Computed values

crystal & space group & case & method & remark & result \\
\hline
GaInCu$_2$Te$_4$ & I$\bar{4}$ & - & r2SCAN+rVV10 & - & lattice thermal conductivity in its best direction at 300 K by the Boltzmann equation in r2SCAN 8.75 W/(m K) \\
Ga$_2$BaSiSe$_6$ & P1 & - & r2SCAN+rVV10 & - & lattice thermal conductivity in its best direction at 300 K by the Boltzmann equation in r2SCAN 0.99 W/(m K) \\
ordered Mg$_{0.5}$Cd$_{0.5}$Te & P$\bar{4}$m2 & - & r2SCAN+rVV10 & - & lattice thermal conductivity in its best direction at 300 K by the Boltzmann equation in r2SCAN 5.51 W/(m K); rise in the lattice thermal conductivity in r2SCAN with dispersion forces at 300 K with one isotope of each element 2.1 % \\
SnIn$_4$Se$_8$ & P$\bar{4}$ & temperature: 300, grain: 20 & r2SCAN+rVV10 & - & lattice thermal conductivity in its best direction at 300 K by the Boltzmann equation in r2SCAN 1.35 W/(m K); mean lattice thermal conductivity with one isotope of each element at 300 K by the Boltzmann equation in r2SCAN 1.35 W/(m K); share of the heat-carrying phonons' scattering that is by four-phonon collisions at 300 K by the Boltzmann equation in r2SCAN 17.5 %; free path beyond which half of the heat is carried at 300 K by the Boltzmann equation in r2SCAN 31.3 nm; lattice thermal conductivity along a at 300 K by the Boltzmann equation in r2SCAN 1.35 W/(m K); lattice thermal conductivity along b at 300 K by the Boltzmann equation in r2SCAN 1.35 W/(m K) \\
kesterite SnMgCu$_2$Se$_4$ & - & - & r2SCAN+rVV10 & - & lattice thermal conductivity in its best direction at 300 K by the Boltzmann equation in r2SCAN 4.72 W/(m K) \\
Al$_2$Ca$_3$As$_4$ & C2/c & - & r²SCAN & - & lattice thermal conductivity in its best direction at 300 K by the Boltzmann equation in r2SCAN 2.30 W/(m K) \\
MgCaBaAs$_2$ & Cmc2$_1$ & - & r2SCAN+rVV10 & - & lattice thermal conductivity in its best direction at 300 K by the Boltzmann equation in r2SCAN 2.92 W/(m K) \\
GaKSb$_4$ & Pnma & - & r²SCAN & - & lattice thermal conductivity in its best direction at 300 K by the Boltzmann equation in r2SCAN 2.97 W/(m K) \\
ZrCaGeO$_5$ & P$\bar{1}$ & - & r²SCAN & - & lattice thermal conductivity in its best direction at 300 K by the Boltzmann equation in r2SCAN 3.13 W/(m K) \\
defect chalcopyrite Ga$_2$ZnTe$_4$ & I$\bar{4}$ & - & r2SCAN+rVV10 & - & lattice thermal conductivity in its best direction at 300 K by the Boltzmann equation in r2SCAN 5.97 W/(m K) \\
ordered Sc$_{0.25}$Ga$_{0.75}$N & Cm & - & r²SCAN & - & lattice thermal conductivity in its best direction at 300 K by the Boltzmann equation in r2SCAN 81.43 W/(m K) \\
BaGe2P2 & P42mc & - & r²SCAN & - & lattice thermal conductivity in its best direction at 300 K by the Boltzmann equation in r2SCAN 2.28 W/(m K) \\
MgCaSrP$_2$ & Cmc2$_1$ & - & r2SCAN+rVV10 & - & lattice thermal conductivity in its best direction at 300 K by the Boltzmann equation in r2SCAN 4.48 W/(m K) \\
Ti3SiO8 & P-43m & - & r²SCAN & - & lattice thermal conductivity in its best direction at 300 K by the Boltzmann equation in r2SCAN 3.69 W/(m K) \\
n = 3 Ruddlesden–Popper Ti$_3$Sr$_4$O$_{10}$ & - & - & r²SCAN & - & lattice thermal conductivity in its best direction at 300 K by the Boltzmann equation in r2SCAN 4.89 W/(m K) \\
Cu2CdSiS4 & Pmn21 & temperature: 300 & r²SCAN & - & lattice thermal conductivity in its best direction at 300 K by the Boltzmann equation in r2SCAN 4.43 W/(m K); mean lattice thermal conductivity with one isotope of each element at 300 K by the Boltzmann equation in r2SCAN 4.00 W/(m K); share of the heat-carrying phonons' scattering that is by four-phonon collisions at 300 K by the Boltzmann equation in r2SCAN 13.0 %; free path beyond which half of the heat is carried at 300 K by the Boltzmann equation in r2SCAN 163.5 nm; lattice thermal conductivity along a at 300 K by the Boltzmann equation in r2SCAN 4.06 W/(m K); lattice thermal conductivity along b at 300 K by the Boltzmann equation in r2SCAN 3.39 W/(m K) \\
SrMg2N2 & P-3m1 & temperature: 300 & r²SCAN & - & lattice thermal conductivity in its best direction at 300 K by the Boltzmann equation in r2SCAN 12.09 W/(m K); mean lattice thermal conductivity with one isotope of each element at 300 K by the Boltzmann equation in r2SCAN 10.90 W/(m K); share of the heat-carrying phonons' scattering that is by four-phonon collisions at 300 K by the Boltzmann equation in r2SCAN 6.3 %; free path beyond which half of the heat is carried at 300 K by the Boltzmann equation in r2SCAN 46.0 nm; lattice thermal conductivity along a at 300 K by the Boltzmann equation in r2SCAN 12.09 W/(m K); lattice thermal conductivity along b at 300 K by the Boltzmann equation in r2SCAN 12.09 W/(m K) \\
DyWB4 & Pbam & - & r²SCAN & - & lattice thermal conductivity in its best direction at 300 K by the Boltzmann equation in r2SCAN 44.66 W/(m K); rise in the lattice thermal conductivity in r2SCAN at 300 K with one isotope of each element 8.7 % \\
ZrSi2O6 & C2/c & temperature: 300 & r²SCAN & - & lattice thermal conductivity in its best direction at 300 K by the Boltzmann equation in r2SCAN 3.93 W/(m K); mean lattice thermal conductivity with one isotope of each element at 300 K by the Boltzmann equation in r2SCAN 3.14 W/(m K); share of the heat-carrying phonons' scattering that is by four-phonon collisions at 300 K by the Boltzmann equation in r2SCAN 21.5 %; free path beyond which half of the heat is carried at 300 K by the Boltzmann equation in r2SCAN 35.9 nm; lattice thermal conductivity along a at 300 K by the Boltzmann equation in r2SCAN 2.60 W/(m K); lattice thermal conductivity along b at 300 K by the Boltzmann equation in r2SCAN 3.93 W/(m K) \\
Sn$_5$Te$_6$ & C2/m & temperature: 300 & r²SCAN & without scattering by electrons; metallic, and in good metals electrons carry most of the heat; the lattice part leaves out scattering by electrons, so may be too high & lattice thermal conductivity in its best direction at 300 K by the Boltzmann equation in r2SCAN 1.39 W/(m K); mean lattice thermal conductivity with one isotope of each element at 300 K by the Boltzmann equation in r2SCAN 1.12 W/(m K); lattice thermal conductivity along a at 300 K by the Boltzmann equation in r2SCAN 1.19 W/(m K); lattice thermal conductivity along b at 300 K by the Boltzmann equation in r2SCAN 1.02 W/(m K); lattice thermal conductivity along c at 300 K by the Boltzmann equation in r2SCAN 1.28 W/(m K) \\
Zn2SiSe4 & I-4 & temperature: 300 & r2SCAN+rVV10 & - & lattice thermal conductivity in its best direction at 300 K by the Boltzmann equation in r2SCAN 7.95 W/(m K); mean lattice thermal conductivity with one isotope of each element at 300 K by the Boltzmann equation in r2SCAN 7.68 W/(m K); share of the heat-carrying phonons' scattering that is by four-phonon collisions at 300 K by the Boltzmann equation in r2SCAN 6.8 %; free path beyond which half of the heat is carried at 300 K by the Boltzmann equation in r2SCAN 95.9 nm; lattice thermal conductivity along a at 300 K by the Boltzmann equation in r2SCAN 7.95 W/(m K); lattice thermal conductivity along b at 300 K by the Boltzmann equation in r2SCAN 7.95 W/(m K) \\
RuP$_4$ & C222$_1$ & - & r²SCAN & - & lattice thermal conductivity in its best direction at 300 K by the Boltzmann equation in r2SCAN 31.70 W/(m K) \\
InZn$_2$AgSe$_4$ & I$\bar{4}$2m & - & r²SCAN & - & lattice thermal conductivity in its best direction at 300 K by the Boltzmann equation in r2SCAN 2.68 W/(m K) \\
chalcopyrite ZnGeSb$_2$ & - & - & r2SCAN+rVV10 & - & lattice thermal conductivity in its best direction at 300 K by the Boltzmann equation in r2SCAN 16.96 W/(m K); rise in the lattice thermal conductivity in r2SCAN with dispersion forces at 300 K with one isotope of each element 2.51 % \\